Computed values

Formula & Case & Theory & Remark & Smallest bonded O–Zr distance [Å] & Maximum bond distance r$_{max}$(O–Zr) [Å] & H···A contact length of the accepted hydrogen bond (D = N) [Å] \\
\hline
hydroxylated monoclinic ZrO2(-111), with 4.5 bridging OH per nm² & surface O atom (bonded to 2 Zr; accepting an H bond from N; 0.4 Å below the adsorbate-free surface's top heavy atom) beside reacted Hf(NEt2)4 (turned into C16H41HfN4 (with H from the slab, on O)), coverage 0.56 per nm² & r²SCAN+rVV10 & other products may be lower & 2.00 & 2.04 & 1.79 \\